We ran DFT (PBEsol) on the (010) surface of InGa3AsSb3 (Cm) (d_slab = 5.5 Å) and found that its DOS within ~0.2 eV of E_F is 0.332 states/eV per atom.
When the (111) surface of Sc6In2O (Fm-3m) (d_slab = 5.1 Å) is calculated with DFT-LDA, the DOS within ~0.2 eV of E_F is 1.438 states/eV per atom.
We ran DFT (PBEsol) on the (100) surface of MgNiP (P4/nmm) (d_slab = 11.3 Å) and found that its DOS within ~0.2 eV of E_F is 0.581 states/eV per atom.
When the (10-10) surface of FeGa2Al6 (P-62m) (d_slab = 12.1 Å) is calculated with WC, the DOS within ~0.2 eV of E_F is 0.393 states/eV per atom, the spin polarization around the Fermi energy is 1.50 % and the largest atomic spin magnetic moment is 0.609 Bohr magnetons.
When the (101) surface of Pt4Sn (I4/m) (10.2 Å film) is calculated with HSE06 hybrid DFT, the DOS within ~0.2 eV of E_F is 0.567 states/eV per atom.
We ran r2SCAN meta-GGA on the (010) surface of CoCu3 (C2/m) (d_slab = 6.1 Å) and found that its DOS within ~0.2 eV of E_F is 0.424 states/eV per atom, its spin polarization around the Fermi energy is -27.22 % and its largest atomic spin magnetic moment is 2.013 Bohr magnetons.
We ran r2SCAN meta-GGA on the (010) surface of SrPdNiGa5 (Imm2) (d_slab = 17.8 Å) and found that its DOS within ~0.2 eV of E_F is 0.372 states/eV per atom.
When a (100) film of ZrAuCu (about 8 Å thick, with Pt for the outermost Au) is calculated with r2SCAN meta-GGA, the DOS within ~0.2 eV of E_F is 0.587 states/eV per atom, the spin polarization around the Fermi energy is 20.02 % and the largest atomic spin magnetic moment is 0.501 Bohr magnetons.
We ran r2SCAN meta-GGA on the (110) surface of MnCoPtGa (F-43m) (d_slab = 6.3 Å) and found that its DOS within ~0.2 eV of E_F is 0.449 states/eV per atom, its spin polarization around the Fermi energy is -16.82 % and its largest atomic spin magnetic moment is 3.981 Bohr magnetons.
We ran TM on the (100) surface of NiAgCu2 (I4/mmm) (d_slab = 3.7 Å) and found that its DOS within ~0.2 eV of E_F is 0.564 states/eV per atom.
When the (10-10) surface of Ti3Rh4Au (R-3m) (5.0 Å film) is calculated with DFT (PBEsol), the DOS within ~0.2 eV of E_F is 0.627 states/eV per atom.
When a (111) thin film of DyAl3 (approximately 7 Å thick) is calculated with DFT-LDA, the DOS within ~0.2 eV of E_F is 3.497 states/eV per atom and the largest atomic spin magnetic moment is 4.761 Bohr magnetons.
We ran HSE06 hybrid DFT on Ge2Si2C (Imm2) and found that its DOS within ~0.2 eV of E_F is 0.038 states/eV per atom.
When Sc2RuCo (P4/mmm) is calculated with DFT (PBEsol), the DOS within ~0.2 eV of E_F is 0.621 states/eV per atom, the isotropic shear modulus μ (Hill approximation) is 65.43 GPa, the aggregate Young's modulus Y (VRH) is 170.3 GPa, the elastic modulus C11 is 259.0 GPa, the elastic modulus C12 is 86.37 GPa and the elastic modulus C13 is 85.86 GPa.
We ran r2SCAN meta-GGA on the (11-20) surface of MnFe2Ni (P3m1) (d_slab = 3.7 Å) and found that its DOS within ~0.2 eV of E_F is 0.680 states/eV per atom, its spin polarization around the Fermi energy is -54.39 % and its largest atomic spin magnetic moment is 4.157 Bohr magnetons.
When InBi2Te4 (R-3m) is calculated with vdW-DF-cx, the DOS within ~0.2 eV of E_F is 0.480 states/eV per atom.
We ran r2SCAN+SOC on the (110) surface of VMo4Ir5 (P4/mmm) (7.7 Å film) and found that its DOS within ~0.2 eV of E_F is 0.952 states/eV per atom.
We ran DFT (PBEsol) on the (100) surface of CaPt2AlSi (P4/nmm) (d_slab = 12.4 Å) and found that its DOS within ~0.2 eV of E_F is 0.477 states/eV per atom.
We ran r2SCAN meta-GGA on the (110) surface of La5Ag3 (P4/mmm) (5.3 Å film) and found that its DOS within ~0.2 eV of E_F is 1.340 states/eV per atom.
We ran r2SCAN meta-GGA on the (100) surface of ScAu8Ga2 (P-1) (9.9 Å film) and found that its DOS within ~0.2 eV of E_F is 0.324 states/eV per atom.
We ran DFT (PBEsol) on the (100) surface of BaIrCu (C2/m) (d_slab = 10.6 Å) and found that its DOS within ~0.2 eV of E_F is 0.563 states/eV per atom.
When PdAuIn2 (Fm-3m) is calculated with TM, the DOS within ~0.2 eV of E_F is 0.246 states/eV per atom and the ⟨v_F⟩ is 11.64 10⁵ m/s.
We ran BEEF-vdW on Ru2NiGeSi2 (P4/mmm) and found that its DOS within ~0.2 eV of E_F is 0.357 states/eV per atom.
We ran DFT-LDA on the (10-10) surface of NiAs-type AlP (P63/mmc) (d_slab = 18.6 Å) and found that its DOS within ~0.2 eV of E_F is 0.224 states/eV per atom.
When the (110) surface of TiIr8 (I4/mmm) (d_slab = 23.0 Å) is calculated with DFT-LDA, the DOS within ~0.2 eV of E_F is 1.122 states/eV per atom.
We ran DFT-LDA on half-Heusler ZrNiBi and found that its DOS within ~0.2 eV of E_F is 0.669 states/eV per atom and its ⟨v_F⟩ is 4.352 10⁵ m/s.
When the (110) surface of CuInSn (F-43m) (17.8 Å film) is calculated with HSE06 hybrid DFT (remark: doubtful), the DOS within ~0.2 eV of E_F is 0.269 states/eV per atom.
When the (110) surface of MoIr5 (C2/m) (d_slab = 10.4 Å) is calculated with r2SCAN+SOC, the DOS within ~0.2 eV of E_F is 0.968 states/eV per atom.
When the (001) surface of TaRh2 (Pnma) (d_slab = 12.3 Å) is calculated with r2SCAN meta-GGA, the DOS within ~0.2 eV of E_F is 0.524 states/eV per atom.
When a (110) thin film of RuCo2Al (approximately 8 Å thick) is calculated with DFT (PBEsol), the DOS within ~0.2 eV of E_F is 0.834 states/eV per atom, the spin polarization around the Fermi energy is -12.90 % and the largest atomic spin magnetic moment is 1.458 Bohr magnetons.
When the (100) surface of MgHfBi (P4/nmm) (d_slab = 8.7 Å) is calculated with optB88-vdW, the DOS within ~0.2 eV of E_F is 0.380 states/eV per atom.
We ran HSE06 hybrid DFT on the (100) surface of CrB-type LaGa (Cmcm) (d_slab = 8.9 Å) and found that its DOS within ~0.2 eV of E_F is 0.722 states/eV per atom.